- WC-type NbN (P-6m2): DFT (PBE) (remark: doubtful: it includes the strain energy of another functional's geometry) energy relative to the wurtzite structure -381.3 meV/atom
- CdS (P-6m2): PBE+D3 energy relative to the wurtzite structure 305.5 meV/atom
- rock-salt GaN (Fm-3m): DFT (LDA) energy relative to the wurtzite structure 427.7 meV/atom
- BP (P63/mmc): rSCAN (remark: doubtful: it includes the strain energy of another functional's geometry) energy relative to the wurtzite structure 1330 meV/atom
- cubic InN: TPSS energy relative to the wurtzite structure 12.16 meV/atom
- ZnO (P42/mnm): AM05 energy relative to the wurtzite structure 25.82 meV/atom
- AlN (P63/mmc): revPBE+D3(BJ) (remark: doubtful: it includes the strain energy of another functional's geometry) energy relative to the wurtzite structure 224.4 meV/atom
- NaCl-type MgTe: DFT (PBE) energy relative to the wurtzite structure 65.61 meV/atom